Simulation summary

HSE06@PBE gives GaAl$_{5}$As$_{6}$ (Cm, monoclinic) a theoretical band gap of 1.77 eV. WC gives vanadium replacing Zr in ZrNbCN (P4/mmm, tetragonal) (12.5% V doping) a density of states within about 0.4 eV of the Fermi level of 0.396 states/eV per atom. DFT (LDA) gives ZrWC$_{2}$ (11-20) (P-6m2, hexagonal) (6.2 Å slab) a theoretical band gap of 0.00 eV. DFT-PBEsol gives tungsten monophosphide (100) (I4$_{1}$md, tetragonal) (9.6 Å slab) a surface energy of 2.53 J/m2.